DFT results

| crystal | system | theory | remark | result |
|---|---|---|---|---|
| the aqueous cleavage of the Si-Si bond of SiH(OSiH3)2-SiH3 (a cluster model of silicon's native oxide) by HF2⁻ | 3 further explicit waters, etchant at 1 mol/L, associative path | ωB97M-V/SMD//B3LYP-D4 | this method missed its lab check | Gibbs energy of the reactant complex relative to the separated reactants (25 °C) 34.3 kJ/mol; Gibbs energy of the first intermediate relative to the separated reactants (adduct, 25 °C) 30.1 kJ/mol; Gibbs energy of the second intermediate relative to the separated reactants (with the bond broken and a new group on the center, 25 °C) 40.2 kJ/mol; Gibbs energy of the third transition state relative to the separated reactants (2 H transfers, 25 °C) 50.6 kJ/mol; Gibbs energy of the product complex relative to the separated reactants (25 °C) -127.5 kJ/mol |
| oxidation of the Si–Sn bond in the SiGeSn cluster model Si(OH)<sub>3</sub>-SnH<sub>3</sub> by HO<sub>2</sub>⁻ in water | stepwise oxidation mechanism, 3 additional explicit waters, etchant concentration 1 mol/L | ωB97M-V/C-PCM//B3LYP-D4 | this method missed its lab check | Gibbs energy of the reactant complex relative to the separated reactants (25 °C) -26.4 kJ/mol; Gibbs energy of the first transition state relative to the separated reactants (Si-O forms, 25 °C) 10.1 kJ/mol; Gibbs energy of the intermediate relative to the separated reactants (adduct, 25 °C) -21.2 kJ/mol; Gibbs energy of the product complex relative to the separated reactants (25 °C) -464.6 kJ/mol |
| aqueous hydrolysis of the Si-O bond of Si(NH<sub>2</sub>)(OH)<sub>2</sub>-OSiH<sub>3</sub> (SiON cluster model) assisted by H<sub>3</sub>PO<sub>4</sub> | 3 extra explicit H2O, [etchant] = 1 M, associative pathway | r²SCAN-D4/SMD//B3LYP-D4 | this method missed its lab check | Gibbs energy of the reactant complex relative to the separated reactants (25 °C) -8.8 kJ/mol; Gibbs energy of the first transition state relative to the separated reactants (Si-O forms, 25 °C) 5.8 kJ/mol; Gibbs energy of the first intermediate relative to the separated reactants (adduct, 25 °C) -3.0 kJ/mol; Gibbs energy of the second intermediate relative to the separated reactants (adduct, 25 °C) -11.3 kJ/mol; Gibbs energy of the third intermediate relative to the separated reactants (adduct, 25 °C) 8.5 kJ/mol; Gibbs energy of the fourth transition state relative to the separated reactants (Si-O breaks, 25 °C) 30.8 kJ/mol |
| the aqueous oxidation of the Si-Ge bond of SiH(GeH3)(OH)-GeH3 (a cluster model of SiGe) by H2O2 | 3 further explicit waters, etchant at 1 mol/L, multistep oxidation | LC-ωPBE-D3(BJ)/SMD//B3LYP-D4 | this method missed its lab check | Gibbs energy of the reactant complex relative to the separated reactants (25 °C) 25.4 kJ/mol; Gibbs energy of the first intermediate relative to the separated reactants (adduct, 25 °C) 81.7 kJ/mol; Gibbs energy of the second intermediate relative to the separated reactants (adduct, 25 °C) 39.6 kJ/mol; Gibbs energy of the third transition state relative to the separated reactants (Ge-O forms, Si-Ge breaks, O-O breaks and H transfer, 25 °C) 109.6 kJ/mol; Gibbs energy of the product complex relative to the separated reactants (25 °C) -430.1 kJ/mol |
| the aqueous cleavage of the Si-O bond of Si(OH)3-OGe(OH)3 (a cluster model of SiGe's oxide) by HF with H3O⁺ | 3 further explicit waters, etchant at 1 mol/L, its parts already together, associative path | ωB97M-V/SMD//B3LYP-D4 | this method missed its lab check | Gibbs energy of the reactant complex relative to the separated reactants (25 °C) 15.0 kJ/mol; Gibbs energy of the first transition state relative to the separated reactants (Si-F forms and H transfer, 25 °C) 56.8 kJ/mol; Gibbs energy of the first intermediate relative to the separated reactants (adduct, 25 °C) 26.9 kJ/mol; Gibbs energy of the second intermediate relative to the separated reactants (adduct, 25 °C) 15.7 kJ/mol; Gibbs energy of the third transition state relative to the separated reactants (Si-O breaks, 25 °C) 27.4 kJ/mol; Gibbs energy of the product complex relative to the separated reactants (25 °C) 3.2 kJ/mol |
| the aqueous cleavage of the Hf-O bond of Hf(OH)3-OHf(OH)3 (a cluster model of HfO2) by water (helped by NH3) | 3 further explicit waters, etchant at 1 mol/L, hydrolysis | PBE0-D3(BJ)/SMD//B3LYP-D4 | this method missed its lab check; includes the metal's uptake of water; the metal may hold too few waters; forms with a further bridge, which can be much lower, were left out | Gibbs energy of the reactant complex relative to the separated reactants (25 °C) -100.9 kJ/mol; Gibbs energy of the transition state relative to the separated reactants (Hf-O breaks, 25 °C) -48.4 kJ/mol; Gibbs energy of the product complex relative to the separated reactants (25 °C) -55.2 kJ/mol |
| aqueous-phase scission of the silicon–oxygen bond in Si(OSiH<sub>3</sub>)<sub>2</sub>(OCH<sub>3</sub>)-OSiH<sub>3</sub> (a molecular model for SiO<sub>2</sub>) by HF | 3 extra explicit H2O, [etchant] = 1 M, associative pathway | PBE0-D3(BJ)/SMD//B3LYP-D4 | this method missed its lab check | Gibbs energy of the reactant complex relative to the separated reactants (25 °C) 29.0 kJ/mol; Gibbs energy of the first transition state relative to the separated reactants (Si-F forms and H transfer, 25 °C) 70.7 kJ/mol; Gibbs energy of the first intermediate relative to the separated reactants (adduct, 25 °C) 54.8 kJ/mol; Gibbs energy of the second intermediate relative to the separated reactants (adduct, 25 °C) 51.5 kJ/mol; Gibbs energy of the product complex relative to the separated reactants (25 °C) 29.9 kJ/mol |
| aqueous cleavage of the Si-N bond of Si(OH)2-NH in the ring Si(OH)2NH(SiH2NH) (a cluster model of silicon nitride) by F⁻ | 3 extra explicit H2O, [etchant] = 1 M, associative pathway | PBE0-D3(BJ)/SMD//B3LYP-D4 | this method missed its lab check | Gibbs energy of the reactant complex relative to the separated reactants (25 °C) 17.3 kJ/mol; Gibbs energy of the first transition state relative to the separated reactants (Si-F forms, 25 °C) 37.8 kJ/mol; Gibbs energy of the intermediate relative to the separated reactants (adduct, 25 °C) 14.8 kJ/mol; Gibbs energy of the second transition state relative to the separated reactants (Si-N breaks and 2 H transfers, 25 °C) 12.7 kJ/mol; Gibbs energy of the product complex relative to the separated reactants (25 °C) -67.0 kJ/mol |
| aqueous-phase scission of the indium–phosphorus bond in InCl<sub>2</sub>(H<sub>2</sub>O)-PH<sub>2</sub> (a molecular model for InP) by HF | 3 additional explicit waters, etchant concentration 1 mol/L, via initial coordination of the entering group to the metal | PBE0-D3(BJ)/SMD//B3LYP-D4 | this method missed its lab check; includes the metal's uptake of water; the metal may hold too few waters | Gibbs energy of the reactant complex relative to the separated reactants (25 °C) 5.8 kJ/mol; Gibbs energy of the first transition state relative to the separated reactants (In-F forms and H transfer, 25 °C) 30.4 kJ/mol; Gibbs energy of the first intermediate relative to the separated reactants (with the bond whole and a new group other than water on the metal, 25 °C) 10.2 kJ/mol; Gibbs energy of the second transition state relative to the separated reactants (H transfer, 25 °C) 53.4 kJ/mol; Gibbs energy of the second intermediate relative to the separated reactants (with the bond whole and a new group other than water on the metal, 25 °C) 14.3 kJ/mol; Gibbs energy of the third transition state relative to the separated reactants (In-P breaks, 25 °C) 32.0 kJ/mol |
| aqueous reaction Si(NH<sub>2</sub>)<sub>3</sub>-NHSiF<sub>3</sub> + HF + H<sub>3</sub>O⁺ (Si–N cleavage, silicon nitride cluster model) | associative reaction path, 1 M etchant as a preformed complex, 3 added explicit waters | ωB97M-V/C-PCM//B3LYP-D4 | this method missed its lab check | Gibbs energy of the reactant complex relative to the separated reactants (25 °C) -22.2 kJ/mol; Gibbs energy of the first transition state relative to the separated reactants (Si-O forms and H transfer, 25 °C) -9.8 kJ/mol; Gibbs energy of the first intermediate relative to the separated reactants (adduct, 25 °C) -31.3 kJ/mol; Gibbs energy of the second intermediate relative to the separated reactants (adduct, 25 °C) -84.4 kJ/mol; Gibbs energy of the third transition state relative to the separated reactants (H transfer, 25 °C) -69.6 kJ/mol; Gibbs energy of the third intermediate relative to the separated reactants (adduct, 25 °C) -78.7 kJ/mol |
| aqueous-phase scission of the silicon–germanium bond in SiH(OH)<sub>2</sub>-GeH<sub>3</sub> (a molecular model for SiGe) by HF | 3 extra explicit H2O, [etchant] = 1 M, associative pathway | r²SCAN-D4/SMD//B3LYP-D4 | this method missed its lab check | Gibbs energy of the reactant complex relative to the separated reactants (25 °C) 12.7 kJ/mol; Gibbs energy of the first transition state relative to the separated reactants (Si-F forms and 2 H transfers, 25 °C) 44.3 kJ/mol; Gibbs energy of the first intermediate relative to the separated reactants (adduct, 25 °C) 42.6 kJ/mol; Gibbs energy of the second transition state relative to the separated reactants (Si-Ge breaks, 25 °C) 47.9 kJ/mol; Gibbs energy of the second intermediate relative to the separated reactants (with the bond broken and a new group on the center, 25 °C) 21.5 kJ/mol; Gibbs energy of the product complex relative to the separated reactants (25 °C) -101.3 kJ/mol |
| acid hydrolysis of the Si–N bond in the silicon nitride cluster model Si(OH)<sub>3</sub>-NH<sub>2</sub> by H<sub>3</sub>O⁺ in aqueous solution | no further explicit waters, etchant at 1 mol/L, associative path | ωB97M-V/SMD//B3LYP-D4 | this method missed its lab check; with so few waters the separated reactants lie too high, so the etchant seems too reactive | Gibbs energy of the reactant complex relative to the separated reactants (25 °C) -65.3 kJ/mol; Gibbs energy of the first transition state relative to the separated reactants (Si-O forms, 25 °C) -62.7 kJ/mol; Gibbs energy of the intermediate relative to the separated reactants (adduct, 25 °C) -64.2 kJ/mol; Gibbs energy of the second transition state relative to the separated reactants (Si-N breaks and H transfer, 25 °C) 4.0 kJ/mol; Gibbs energy of the product complex relative to the separated reactants (25 °C) -133.8 kJ/mol |
| the aqueous cleavage of the Si-N bond of Si(NH2)3-N(SiH3)2 (a cluster model of silicon nitride) by NH2O⁻ | 3 further explicit waters, etchant at 1 mol/L, associative path | ωB97M-V/C-PCM//B3LYP-D4 | this method missed its lab check | Gibbs energy of the reactant complex relative to the separated reactants (25 °C) 27.9 kJ/mol; Gibbs energy of the first transition state relative to the separated reactants (Si-O forms, 25 °C) 102.4 kJ/mol; Gibbs energy of the intermediate relative to the separated reactants (adduct, 25 °C) 26.9 kJ/mol; Gibbs energy of the second transition state relative to the separated reactants (Si-N breaks, 25 °C) 55.5 kJ/mol; Gibbs energy of the product complex relative to the separated reactants (25 °C) -1.4 kJ/mol |
| reaction of SiF<sub>3</sub>–OSi(OH)<sub>3</sub> (model compound for SiO<sub>2</sub>) with HF and the H<sub>3</sub>O⁺ ion that cleaves the Si–O linkage in water | associative reaction path, 1 M etchant as a preformed complex, 3 added explicit waters | DLPNO-CCSD(T)/CBS//B3LYP-D4 plus ωB97M-V/SMD solvation | this method missed its lab check | Gibbs energy of the reactant complex relative to the separated reactants (25 °C) 26.3 kJ/mol; Gibbs energy of the first transition state relative to the separated reactants (Si-F forms, 25 °C) 42.3 kJ/mol; Gibbs energy of the first intermediate relative to the separated reactants (adduct, 25 °C) 23.1 kJ/mol; Gibbs energy of the second transition state relative to the separated reactants (Si-O forms, 25 °C) 50.3 kJ/mol; Gibbs energy of the second intermediate relative to the separated reactants (adduct, 25 °C) 34.9 kJ/mol; Gibbs energy of the third transition state relative to the separated reactants (H transfer, 25 °C) 41.4 kJ/mol |
| Si–O bond cleavage in the low-k organosilicate cluster model Si(CH<sub>3</sub>)(OH)<sub>2</sub>–OSiH<sub>3</sub> by F⁻ with NH<sub>4</sub>⁺ in aqueous solution | associative reaction path, 1 M etchant as a preformed complex, 3 added explicit waters | PBE0-D3(BJ)/SMD//B3LYP-D4 | this method missed its lab check | Gibbs energy of the reactant complex relative to the separated reactants (25 °C) 8.1 kJ/mol; Gibbs energy of the first transition state relative to the separated reactants (Si-F forms, 25 °C) 53.3 kJ/mol; Gibbs energy of the intermediate relative to the separated reactants (adduct, 25 °C) 41.8 kJ/mol; Gibbs energy of the second transition state relative to the separated reactants (Si-O breaks, 25 °C) 65.6 kJ/mol; Gibbs energy of the product complex relative to the separated reactants (25 °C) 20.6 kJ/mol |
| SiGe oxide etching by acid hydrolysis with H<sub>3</sub>O⁺(aq) (cluster SiF<sub>3</sub>-OGe(OH)<sub>3</sub>, Si-O bond broken) | 3 extra explicit H2O, [etchant] = 1 M, associative pathway | r²SCAN-D4/SMD//B3LYP-D4 | this method missed its lab check; probably too high, as the hydronium must stay beside the bond | Gibbs energy of the reactant complex relative to the separated reactants (25 °C) 29.7 kJ/mol; Gibbs energy of the first transition state relative to the separated reactants (Si-O forms, 25 °C) 47.0 kJ/mol; Gibbs energy of the first intermediate relative to the separated reactants (adduct, 25 °C) 35.1 kJ/mol; Gibbs energy of the second transition state relative to the separated reactants (H transfer, 25 °C) 42.1 kJ/mol; Gibbs energy of the second intermediate relative to the separated reactants (adduct, 25 °C) 47.4 kJ/mol; Gibbs energy of the third intermediate relative to the separated reactants (adduct, 25 °C) 41.5 kJ/mol |
| the aqueous cleavage of the Si-Sb bond of SiH2(OH)-SbH2 (a cluster model of antimony-doped silicon) by water | 3 further explicit waters, in pure water, direct path with no adduct | PBE0-D3(BJ)/SMD//B3LYP-D4 | this method missed its lab check | Gibbs energy of the reactant complex relative to the separated reactants (25 °C) 9.8 kJ/mol; Gibbs energy of the first transition state relative to the separated reactants (Si-O forms, Si-Sb breaks and H transfer, 25 °C) 60.4 kJ/mol; Gibbs energy of the intermediate relative to the separated reactants (with the bond broken and a new group on the center, 25 °C) 38.4 kJ/mol; Gibbs energy of the second transition state relative to the separated reactants (H transfer, 25 °C) 37.9 kJ/mol; Gibbs energy of the product complex relative to the separated reactants (25 °C) -51.4 kJ/mol |
| the aqueous cleavage of the Si-H bond of Si(SiH3)2(OH)-H (a cluster model of silicon) by HF | 3 further explicit waters, etchant at 1 mol/L, associative path | LC-ωPBE-D3(BJ)/SMD//B3LYP-D4 | this method missed its lab check | Gibbs energy of the reactant complex relative to the separated reactants (25 °C) 18.6 kJ/mol; Gibbs energy of the intermediate relative to the separated reactants (adduct, 25 °C) 60.5 kJ/mol; Gibbs energy of the second transition state relative to the separated reactants (Si-H breaks and H transfer, 25 °C) 68.5 kJ/mol; Gibbs energy of the product complex relative to the separated reactants (25 °C) -62.0 kJ/mol |
| the aqueous cleavage of the Si-F bond of Si(SiH3)3-F (a cluster model of silicon after a halogen's etch) by OH⁻ | 2 further explicit waters, etchant at 1 mol/L, associative path | LC-ωPBE-D3(BJ)/SMD//B3LYP-D4 | this method missed its lab check | Gibbs energy of the reactant complex relative to the separated reactants (25 °C) 35.6 kJ/mol; Gibbs energy of the intermediate relative to the separated reactants (adduct, 25 °C) -26.7 kJ/mol; Gibbs energy of the second transition state relative to the separated reactants (Si-F breaks, 25 °C) -10.2 kJ/mol; Gibbs energy of the product complex relative to the separated reactants (25 °C) -49.3 kJ/mol |
| aqueous-phase reaction SiH<sub>2</sub>(OH)-Si(SiH<sub>3</sub>)<sub>2</sub>GeH<sub>3</sub> + H2O (Si–Si cleavage, SiGe cluster model) | direct mechanism in pure water, no adduct, 3 extra explicit H2O | r²SCAN-D4/SMD//B3LYP-D4 | this method missed its lab check | Gibbs energy of the reactant complex relative to the separated reactants (25 °C) 12.3 kJ/mol; Gibbs energy of the first transition state relative to the separated reactants (Si-O forms, Si-Si breaks and H transfer, 25 °C) 67.8 kJ/mol; Gibbs energy of the intermediate relative to the separated reactants (with the bond broken and a new group on the center, 25 °C) 44.0 kJ/mol; Gibbs energy of the second transition state relative to the separated reactants (H transfer, 25 °C) 39.6 kJ/mol; Gibbs energy of the product complex relative to the separated reactants (25 °C) -67.1 kJ/mol |
| neutral aqueous hydrolysis of Si(OSiH<sub>3</sub>)(OH)<sub>2</sub>–OSiH<sub>3</sub> (a cluster mimicking SiO<sub>2</sub>) at the Si–O bond | model with 3 extra explicit waters, reacting associatively in pure water | DLPNO-CCSD(T)/CBS//B3LYP-D4 plus ωB97M-V/SMD solvation | this method missed its lab check | Gibbs energy of the reactant complex relative to the separated reactants (25 °C) 15.2 kJ/mol; Gibbs energy of the first intermediate relative to the separated reactants (adduct, 25 °C) 58.4 kJ/mol; Gibbs energy of the second intermediate relative to the separated reactants (adduct, 25 °C) 99.4 kJ/mol; Gibbs energy of the third intermediate relative to the separated reactants (adduct, 25 °C) 85.6 kJ/mol; Gibbs energy of the product complex relative to the separated reactants (25 °C) 30.6 kJ/mol |
| aqueous-phase silicon–oxygen bond scission by HF<sub>2</sub>⁻ in silicon oxynitride modeled as the Si(OSiH<sub>3</sub>)<sub>2</sub>(NH<sub>2</sub>)-OSiH<sub>3</sub> cluster | 3 extra explicit H2O, [etchant] = 1 M, associative pathway | ωB97M-V/SMD//B3LYP-D4 | this method missed its lab check | Gibbs energy of the reactant complex relative to the separated reactants (25 °C) 42.5 kJ/mol; Gibbs energy of the first intermediate relative to the separated reactants (adduct, 25 °C) -24.3 kJ/mol; Gibbs energy of the second transition state relative to the separated reactants (Si-F forms, 25 °C) 4.9 kJ/mol; Gibbs energy of the second intermediate relative to the separated reactants (adduct, 25 °C) -43.0 kJ/mol; Gibbs energy of the third transition state relative to the separated reactants (Si-O breaks, 25 °C) 30.7 kJ/mol; Gibbs energy of the product complex relative to the separated reactants (25 °C) -16.8 kJ/mol |
| aqueous cleavage of the Ge-Ge bond of Ge(OH)2-Ge on an edge of a ten-atom cage cut from germanium and capped with H, as on a (100) face (a cluster model of germanium) by HF | 3 extra explicit H2O, [etchant] = 1 M, associative pathway | LC-ωPBE-D3(BJ)/SMD//B3LYP-D4 | this method missed its lab check | Gibbs energy of the reactant complex relative to the separated reactants (25 °C) 9.6 kJ/mol; Gibbs energy of the first transition state relative to the separated reactants (Ge-F forms and 2 H transfers, 25 °C) 71.2 kJ/mol; Gibbs energy of the first intermediate relative to the separated reactants (adduct, 25 °C) 72.2 kJ/mol; Gibbs energy of the second transition state relative to the separated reactants (Ge-Ge breaks, 25 °C) 142.3 kJ/mol; Gibbs energy of the second intermediate relative to the separated reactants (with the bond broken and a new group on the center, 25 °C) 140.9 kJ/mol; Gibbs energy of the third intermediate relative to the separated reactants (with the bond broken and a new group on the center, 25 °C) 148.0 kJ/mol |
| silicon–hydrogen bond hydrolysis in SiH<sub>3</sub>-H by liquid water | direct mechanism in pure water, no adduct, 3 extra explicit H2O | PBE0-D3(BJ)/SMD//B3LYP-D4 | this method missed its lab check | Gibbs energy of the reactant complex relative to the separated reactants (25 °C) 15.6 kJ/mol; Gibbs energy of the transition state relative to the separated reactants (Si-O forms, Si-H breaks and 4 H transfers, 25 °C) 117.8 kJ/mol; Gibbs energy of the product complex relative to the separated reactants (25 °C) -35.6 kJ/mol |